First-principles data

| Crystal | System | Method | Remark | Stable charge across the gap of amorphous In3GaZn2O8 [e] |
|---|---|---|---|---|
| Al-site Ga near the a-Al<sub>2</sub>O<sub>3</sub>/a-In<sub>3</sub>GaZn<sub>2</sub>O<sub>8</sub> interface | 1.2 Å from interface 2 in a-Al<sub>2</sub>O<sub>3</sub>, coordinated by 4 O | r2SCAN meta-GGA | one site in one model; shallow levels aren't counted | 0.00 |